Calculated properties

Formula & Symmetry & Case & Method & Remark & Result \\
\hline
gas-phase reaction e + POF3 → POF2 + F⁺ + 2e & - & - & PBE0-D3(BJ)//ωB97X-D3(BJ) & not checked against measurements & Eth (thermochemical, 0 K) 23.27 eV \\
pristine Ru(0001) & - & reaction Ru(tmm)(CO)3 → Ru(tmm)(CO)2* + CO* (Ru(tmm)(CO)3 = tricarbonyl(trimethylenemethane)ruthenium) at a full inhibitor layer of N,N-dimethylaniline (bound by PhNMe2 → C8H10N* + ½ H2; 1.9 per nm²), lateral cell area: 1.57 nm² & rev-vdW-DF2//r2SCAN+rVV10 & not checked against measurements; the inhibitors move aside, over an unknown barrier; the top may be a constrained point on the way into the layer & transition-state energy referenced to the reactants at infinite separation 0.96 eV; ΔETS = ETS(with inhibitor) − ETS(without inhibitor), best site on each surface 4.30 eV \\
cubic carbon (C) & Fd-3m & Zn in an interstitial position, defect charge -1, spin magnetic moment 1 μB & PBEsol (partly with r2SCAN force constants) + T-matrix & not checked against measurements; leaves out scattering by the defect's spin or reorientation; from a small supercell, whose images affect the defect strongly & resonant frequency of phonon–defect scattering 6.8 THz \\
c-boron nitride & - & B vacancy defect, charge -2, spin 1/2, about C3v symmetry, nucleus: B with 4 N at 1.47 to 1.60 Å, 3.06 Å from the atom with the most spin, mean of 6 alike & PBEsol on HSE06 geometries & not a gapped ground state in this method & ¹¹B Fermi contact term A_iso -2.75 MHz; ¹¹B anisotropic hyperfine constant b (A∥ = a + 2b) 0.65 MHz; e²qQ/h for ¹¹B -1.24 MHz; spin-up minus spin-down electron count in the atom's Voronoi cell 0.000 electrons \\
Cu2O(100) with a bridging OH density of 5.6 nm⁻², as a model of the native oxide on Cu & - & tetrakis(dimethylamido)hafnium adsorbed on a full inhibitor layer of ethanol (bound by EtOH + OH* → C2H5O* + H2O; 5.6 per nm²), less one molecule per cell,, lateral cell area: 1.43 nm² & rev-vdW-DF2//r2SCAN+rVV10 & not checked against measurements & molecular adsorption energy, E(surface + molecule) − E(surface) − E(molecule) -0.56 eV \\
p(2×1)-O/Mo(110) (0.5 ML, threefold hollow) & - & surface Mo atom (bonded to O and 10 Mo, and to O of the adsorbate; 1.1 Å below the adsorbate-free surface's top heavy atom; one of 2 alike) beside intact adsorbed Hf(OMe)4, coverage 0.89 × 10¹⁴ cm⁻² & PBEsol ΔSCF on r2SCAN+rVV10 geometries & its lab check passed, but had no case like this & Mo 3d5/2 core-level binding energy relative to EF (calibrated against one experimental peak) 228.12 eV; Mo 3d5/2 core-level shift with respect to the substrate line 0.22 eV \\
the gas-phase reaction LaCl2(NiPr2) → LaCl2 + NiPr2 & - & - & ωB97M(2)//PBE0-D3(BJ) & not checked against measurements & bond dissociation enthalpy, ΔH_298 375.4 kJ mol⁻¹ \\
OH-containing amorphous SiO2 (OH/Si molar ratio 1/6, cell composition Si36O75H6) & - & one Kr atom, at the bottleneck of one simulation cell, within a ring of 12 Si and 12 O, centered 2.28 Å from the nearest atom of the unperturbed glass, shortest contact Kr···O 2.83 Å & rev-vdW-DF2 on r2SCAN+rVV10 geometries & not checked against measurements; the glass is a bond-switching model & percolation barrier for permeation through the glass, measured from the free gas 0.75 eV; Ea for diffusion (highest transition state on the easiest route through the glass vs. the most stable site) 1.09 eV \\
Si DB backed by three C atoms near the 4H-SiC(0001)/Al2O3 interface & - & 4H-SiC(0001) Si-face/Al2O3, interface no. 1, 0.9 Å on the semiconductor side & HSE06 hybrid DFT & one site in one model; this method failed its lab check & 0/-1 trap level above the valence band edge of amorphous Al2O3 4.14 eV; trap depth below the conduction band of amorphous Al2O3, 0/-1 transition 1.29 eV \\
oxygen interstitial in an ruthenium(0001)/amorphous HfO2/ruthenium(0001) stack & - & 7.5 Å from the outer electrode plane, interface 1, amorphous HfO2 region, 10.5×10¹³ per cm² & r2SCAN meta-GGA & one site in one model; includes another atom's leaving its site; includes a wider rearrangement of the stack; a lone defect's would differ; only one void was searched; not checked against measurements & defect formation energy for electrons exchanged with the electrode Fermi level, with respect to O2 molecules -3.65 eV \\
interstitial H near the interface of Hf0.5Zr0.5O2/SiO2 on Si(001) & - & 1.0 Å into the Si from interface 1, the upper (001) face of Si against SiO2, bonded to 2 Si at charge +1, bonded to 1 Si at charge -1 & TASK & one site in one model; a lower state of another sort isn't counted; not converged with the cell's size; its depth differs with its charge; the same calculation in HSE06 missed its lab check & effective correlation energy U_eff at charge state 0 -0.94 eV \\
CHC* adlayer on Sc–Si-terminated ScSi(010) (axis lengths c < a < b) & - & simulation cell of 1.16 nm² in the surface plane & optB88-vdW//rev-vdW-DF2 & not checked against measurements; the surface itself rearranges & adsorbate formation energy averaged over the layer, 7.7 nm⁻², with chemical potentials set by CH4(g) and H2(g) 3.31 eV \\
alpha-alumina & - & pair made of an O vacancy defect and a C-on-O substitution, lowest-energy configuration for each charge state & r2SCAN meta-GGA & the supercell may bias an open shell's anisotropy; not checked against measurements & lowest of the three principal elastic dipole components, charge +1, Fermi level pinned to the VBM (positive = lattice dilation) 7.8 eV; middle principal elastic dipole moment at charge +1, Fermi level at VBM (sign convention: positive expands the crystal) 13.0 eV; maximum eigenvalue of the elastic dipole tensor Pij for q = +1 and EF = E_VBM (positive = expansive) 16.4 eV \\
monolayer MoS2, after adsorbing 5.7 O per nm² & - & 1.40 nm² cell & r2SCAN+rVV10 & a rebuilt layer, which a real surface needn't reach; from a provisional projection & avg. ICOHP (Mo–S back bonds, intact), before modification, surface Mo binding 1 added O -3.46 eV; ⟨ICOHP⟩ of intact Mo–S backbonds, after modification, surface Mo with 1 added O -3.54 eV \\
non-crystalline In2O3 & - & 72 In atoms, melt-quench model no. 3, without defects & r2SCAN with semicore states & such values missed their lab check, which had only other elements; a learned potential made the glass & mean absolute ¹¹⁵In quadrupolar coupling constant C_Q over all sites 214 MHz; mean absolute ¹¹⁵In quadrupolar coupling constant C_Q over the 3 sites coordinated by 4 O atoms 259 MHz; mean absolute ¹¹⁵In quadrupolar coupling constant C_Q over the 33 sites coordinated by 5 O atoms 215 MHz; mean absolute ¹¹⁵In quadrupolar coupling constant C_Q over the 36 sites coordinated by 6 O atoms 209 MHz \\
LaErO3 & Pnma & - & r2SCAN+rVV10 with PBEsol's Born charges and ε∞ & - & static dielectric constant κ (at 0 K) 33.7 \\